Calculated properties

| Crystal | Space group | Case | Method | Density of states N(E) averaged over approximately E_F ± 0.4 eV [states/eV per atom] | DOS spin polarization near E_F [%] | Maximum local spin moment [μ_B] |
|---|---|---|---|---|---|---|
| AgCo2Cu2Ni | Cm | 2:2 superlattice | PBEsol | 0.886 | -58.56 | 1.672 |